r2SCAN predicts that RhSc$_4$ [I4/m] (remark: The state that began with all its spins parallel has lost its moments, and lies 15 meV per spin above this order in r2SCAN, which is far more than parallel spins do in the model. So its spins don't follow the model, and none of these values can be relied on) has a fastest magnon speed of 25 km/s.
r2SCAN gives FeRuSb$_4$ [P2/m] (remark: With all its spins parallel, the crystal lies 41 meV per spin above this order in r2SCAN, which is far less than in the model. So its spins don't follow the model, and none of these values can be relied on) a fastest magnon speed of 140 km/s.
r2SCAN gives Se$_2$SnV [P6$_3$/mmc] a fastest magnon speed of 64 km/s.
r2SCAN predicts that AsCoV [Pnma] has a fastest magnon speed of 61 km/s and a slowest magnon speed of 25 km/s.
r2SCAN gives FePRu [P4/nmm] a fastest magnon speed of 21 km/s.
r2SCAN predicts that Mg3MnO4 [Pm-3m] has a fastest magnon speed of 15 km/s.
r2SCAN gives KMnP [P4/nmm] a fastest magnon speed of 35 km/s.
r2SCAN predicts that Al$_5$Co$_4$V [P4/mmm] (remark: The state that began with all its spins parallel has moments of quite other sizes and reversed spins on V and Co2, and lies 24 meV per spin above this order in r2SCAN, which is far less than spins in those directions do in the model. So its spins don't follow the model, and none of these values can be relied on) has a fastest magnon speed of 190 km/s.
r2SCAN predicts that Ir$_2$O$_9$Sr$_3$ [R$\bar{3}$c] has a fastest magnon speed of 22 km/s.
r2SCAN predicts that Al$_2$HfSc [Cmmm] has a fastest magnon speed of 36 km/s.
r2SCAN predicts that La$_5$Mo$_2$O$_{12}$ [P1] has a fastest magnon speed of 41 km/s and a slowest magnon speed of 1.8 km/s.
r2SCAN predicts that AuIrNi [P4/nmm] has a fastest magnon speed of 34 km/s.
r2SCAN gives MgPd$_3$Ti$_2$ [P4/mmm] a fastest magnon speed of 7.1 km/s and a slowest magnon speed of 5.7 km/s.